DFT results

an optimally tuned hybrid (PBE-based) run on MgLiF3 (No. 161) finished: computed direct–fundamental bandgap difference (optimally tuned hybrid functional) = 0.00 eV, tuned short-range Fock exchange fraction α = 47.8 %, Wannier function spread (tuning orbital) = 0.56 Å²
r2SCAN+rVV10 run on CrAsS (No. 198) finished: mean atomic volume = 17.4 Å³ per atom
r2SCAN+U run on Cs3NiO4 (No. 2) finished: mean atomic volume = 22.5 Å³ per atom
r2SCAN+U run on BiMnO(AsO4) (P-1) finished: crystal density = 6.25 g/cc, E_compound − E_competing phases = -31 meV/atom
DFT-PBE run on double perovskite Cs2NaVCl6 (Fm-3m) finished: crystal density = 3.17 g/cc, E_compound − E_competing phases = 7 meV/atom, cohesive energy (E_coh) = 3.39 eV atom⁻¹
hybrid DFT (HSE06) run on Pb5Te4Se (No. 139) finished: computed E_g (direct) = 0.86 eV
DFT (r2SCAN) run on Sn3Na4S8 (No. 81) finished: heat of formation = -0.86 eV atom⁻¹
r2SCAN+U run on CrFeAc2O6 (No. 148) finished: crystal density = 8.73 g/cc, E_compound − E_competing phases = 9 meV/atom
DFT-PBE run on Mn3Rh4Bi (R-3m) finished: heat of formation = -0.11 eV atom⁻¹
r2SCAN+U run on CoCsO2 (No. 15) finished: crystal density = 4.56 g/cc, E_compound − E_competing phases = 97 meV/atom
isotropic Eliashberg theory in PBEsol run on SnTlS2 (No. 164) finished: isotropic Migdal–Eliashberg critical temperature = 10.6 K
r2SCAN+rVV10 run on PdMgCl6 (No. 146) finished: heat of formation = -1.23 eV atom⁻¹
r2SCAN+rVV10 run on HgVO3 (P-1) finished: crystal density = 7.09 g/cc, E_compound − E_competing phases = -22 meV/atom, cohesive energy (E_coh) = 4.76 eV atom⁻¹
DFT-PBE run on PbTa2O6 (C2/c) finished: heat of formation = -2.51 eV atom⁻¹
DFT (r2SCAN) run on CdPtZr6 (No. 200) finished: crystal density = 8.42 g/cc, E_compound − E_competing phases = 28 meV/atom, cohesive energy (E_coh) = 5.44 eV atom⁻¹, density of states at the Fermi level = 1.18 per eV per atom
r2SCAN+rVV10 run on K7Rb2Cl11 (No. 2) finished: crystal density = 2.19 g/cc, E_compound − E_competing phases = 29 meV/atom, cohesive energy (E_coh) = 3.19 eV atom⁻¹